Simulation summary

## V_O defect in the interface region of a-ZrO$_{2}$ on a-Al$_{2}$O$_{3}$, at a depth of 3.1 Å in amorphous Al$_{2}$O$_{3}$ from interface 2, 3-fold coordinated by Al
HISS results
remark: one site in one model; shallow levels aren't counted; the defect moves or rebonds away from this site; a lower structure may be missing
stable charge state at the a-ZrO$_{2}$ VBM: 2 e
q(E$_{F}$ = E$_{CBM}$), a-ZrO$_{2}$: 0.00 e